With HSE, we obtain for S_N–Fe_Ga in hexagonal gallium(III) nitride (charge 0, spin 2, about Cs symmetry, nucleus: S with 3 Ga at 2.23 to 2.24 Å and 1 Fe at 2.29 Å, part of the defect, 2.29 Å from the atom with the most spin) a ³³S nuclear quadrupole coupling constant of 6.12 MHz, an asymmetry parameter η of 0.04, a spin density integrated over the atom's Voronoi cell of 0.054 electrons, a local s-channel spin population (PAW-sphere projection) of 0.009 electrons, a site-projected net spin of p character (PAW sphere) of 0.021 electrons and a d-projected spin magnetization within the atom's PAW sphere of 0.004 electrons.